formula & case & functional & remark & interatomic I-Sc distance in the activated complex (bond made by the reaction) [angstrom] & interatomic H-F distance in the activated complex (bond made by the reaction) [angstrom] & interatomic H-I distance in the activated complex (bond cleaved by the reaction) [angstrom] & lower limit of the imaginary vibrational frequency at the transition state [1/cm] \\
\hline
(100) ScF$_3$ at the fivefold site & ligand transfer F* + HI → I* + HF, which hands I to a top Sc atom (originally bonded to 5 F), cell area 1.62 nm² & r2SCAN+rVV10 & the saddle covers only a later part of the step; the saddle may be that of another motion & 2.90 & 0.93 & 3.72 & 142 \\